| compound | space group | case | functional | remark | distance from the Ti atom to its nearest neighbour, N (charge +3) [Å] | distance from the Ti atom to its nearest neighbour, N (charge +2) [Å] | distance from the Ti atom to its nearest neighbour, N (charge +1) [Å] | distance from the Ti atom to its nearest neighbour, N (charge 0) [Å] | distance from the Ti atom to its nearest neighbour, N (charge -3) [Å] |
|---|---|---|---|---|---|---|---|---|---|
| α-silicon nitride | P31c, No. 159 | point defect Ti_i | r2SCAN | this charge state isn't settled | 2.22 | 2.38 | 2.42 | 2.39 | 2.23 |